DFT (r2SCAN) run on Ti2AlInN (space group P2/m), 1 + 1 superlattice finished: average distance from In to its 10 nearest neighbors = 2.969 angstrom, average distance from Al to its 10 nearest neighbors = 2.965 angstrom